DFT results

At the PBE level, 2H-copper scandium oxide (-2% isotropic strain within the (0001) plane) (remark: doubtful) shows a CBM effective mass of 1.15 mₑ. According to LDA, Li6AsPO8 [No. 195] has a CBM effective mass of 0.63 mₑ. According to PBEsol+D3, Cs2PbO3 [Cmc21] (at 1 GPa) has a CBM effective mass of 0.46 mₑ. At the r2SCAN level, KLaZr2O6 [No. 38] (remark: doubtful) shows a CBM effective mass of 0.71 mₑ. At the r2SCAN+D3(BJ) level, W2Mo2S7Se [No. 6] (-1.6% isotropic strain within the (001) plane) (remark: doubtful) shows a CBM effective mass of 0.69 mₑ. At the r2SCAN+D4+SOC level, RbThCuS3 [Cmcm] shows a CBM effective mass of 1.03 mₑ. According to LDA, SnMgSiGeN4 [No. 8] (+2% isotropic strain within the (001) plane) has a CBM effective mass of 0.57 mₑ. At the PBEsol level, matlockite PbFCl shows a CBM effective mass of 0.42 mₑ. According to PBEsol, GaAlO3 [No. 4] has a CBM effective mass of 0.41 mₑ. According to PBEsol, SrBiSbO6 [No. 149] has a CBM effective mass of 0.43 mₑ. According to mBJ, beta-trisilicon tetranitride (+1% isotropic strain within the (10-10) plane) has a CBM effective mass of 0.52 mₑ. Measurements on Si3N4 (amorphous) find an electron mass of 0.5 m_e (film, approximate value). At the revPBE level, zinc-blende SiSn (-1% uniaxial strain parallel to [111]) (remark: doubtful: the gap is so narrow that the bands may be inverted) shows a CBM effective mass of 0.02 mₑ.